Calculated properties

## α-cristobalite SiO2(101) with 4.9 single silanols per nm², reaction O-GaMe2* + H2O → O-GaMe(OH)* + CH4 (co-reactant's ligand exchange; following O-H* + GaMe3 → O-GaMe2* + CH4; the grafted Ga is bonded to one O and one OH of the surface), 1.63 nm² cell
r²SCAN+rVV10 results
ν_i(TS), lower bound: 1094 cm⁻¹

## amorphous InGaZnO4 of low density (5.53 g/cm³), O atom (neighbours In at 2.03 Å (which has 6 O), In at 2.04 Å (5 O), In at 2.07 Å (5 O); 2.66 Å from the defect) at interstitial H (charge -1; as H on metal; nearest metals In at 1.8 Å, In at 2.1 Å, Zn at 2.9 Å, In at 3.4 Å and In at 3.5 Å)
LAK on r²SCAN geometries results
remark: such values missed their lab check; a learned potential made the glass; usually not the lowest form at this charge
oxygen-17 quadrupolar coupling C_Q: 4.71 MHz
electric field gradient asymmetry parameter: 0.31